Calculated properties

Formula, Symmetry, System, measured, Method, Remark, Total magnetic moment per atom [Bohr magnetons per atom]
Co₄Pd, R3̄m, "(112̄0) facet, 8.9-Å-thick slab", -, HSE06, "doubtful: the cells may be in different spin or electronic states, so their differences needn't come from the stated change", 1.7
NpCuPO, P4/nmm, "(100) facet, 3.7-Å-thick slab", -, PBEsol, -, 0.8
GdRu₂B₂, Fddd, "(001) facet, 4.9-Å-thick slab", -, r2SCAN, -, 1.4
CoPt₂Ni₂, R3m, "(112̄0) facet, 9.2-Å-thick slab", -, r2SCAN, -, 0.9
hexagonal gadolinium oxide, -, "(112̄0) facet, 7.4-Å-thick slab", -, r2SCAN, -, 2.8
TiCoNiCu, P4mm, "(110) facet, 6.3-Å-thick slab", -, PBEsol+SOC, -, 0.1
iron dititanate, Cmcm, -, -, PBEsol+SOC, -, 0.5
Mn₃Fe₂Co₃, Pmm2, -, -, PBEsol+SOC, doubtful, 0.2
Pd5Ni7, C2/m, -, -, PBEsol, -, 0.5
Nd₂Fe₂O₃Se₂, I4/mmm, "(100) facet, 3.9-Å-thick slab", -, EV93, -, 1.5
CoFCl, P21/m, "sheet, 1 layer", -, rVV10, -, 1.0
La₂FeCoO₆, R3̄, "(112̄0) facet, 5.4-Å-thick slab", -, HSE06, -, 0.7
SrFeOsO₆, P312, -, -, PBEsol+SOC, doubtful, 0.0
RuInI₆, C2, "2D sheet, 1-layer", -, N12-SX, -, 0.1
UNI, P4/nmm, -, -, r2SCAN, -, 0.7
Fe₄RhPd₄, I4/mmm, "(100) facet, 7.9-Å-thick slab", -, BLYP, -, 1.6
CmO₂, Fm3̄m, "(311) facet, 9.7-Å-thick slab", -, HSE06, -, 2.0
MnCo2Al, Fm-3m, -, saturation moment per atom 1 μB, r2SCAN, -, 1.0
erbium disilicate, C2/m, -, -, r2SCAN, doubtful: the cell isn't fully relaxed, 0.5
ZnReF₆, R3̄, "(112̄0) facet, 5.2-Å-thick slab", -, vdW-DF-cx+U+SOC, -, 0.4
La₃Cr₂N₆, I4/mmm, -, -, vdW-DF, doubtful, 0.2
VCr2Pt8, Immm, "(001) surface, 17.3 Å film", -, r2SCAN+rVV10, -, 0.6
ordered VNi₅As₀.₅P₀.₅, I4/mmm, -, -, HSE06, -, 0.3
ordered Cs₀.₅Rb₀.₅MnBr₃, P6̄m2, -, -, WC, not the ground state, 1.0
VSe₅, Cmcm, "2D sheet, 1-layer", -, HSE12s, -, 0.2
Mn₂Fe₂Co, R3m, "(112̄0) facet, 4.8-Å-thick slab", -, PBEsol, doubtful, 0.6
Fe₂PtPd, P4/mmm, "(110) facet, 5.7-Å-thick slab", -, PBEsol, -, 1.7
Sc₂Zr₂Ti₃MnP₄, Cmm2, -, -, PBEsol, -, 0.1
ordered Hf₀.₂₅Zr₀.₇₅CoNiIn, P4̄3m, -, -, LDA, -, 0.1
MnCo₅, P4/mmm, "(110) facet, 10.3-Å-thick slab", -, HSE06, doubtful, 2.2
MnCo₄Ni₈, C2/m, -, -, PBEsol, -, 1.1
Ba₂TiMnSe₆, P3̄m1, "(101̄0) facet, 6.0-Å-thick slab", -, r2SCAN, not the ground state, 0.3